Simulation summary

bare amorphous Al2O3, reaction Ru(EtCp)2 → Ru(EtCp)* + EtCp* (Ru(EtCp)2 = bis(ethylcyclopentadienyl)ruthenium), 1.11 nm² cell / HSE06-D3(BJ)//r²SCAN+rVV10 (remark: r2SCAN+rVV10 missed its lab check on barriers; one patch of a glass that a learned potential made; the saddle covers only part of the step) / transition-state energy (relative to the separated reactants): 0.52 eV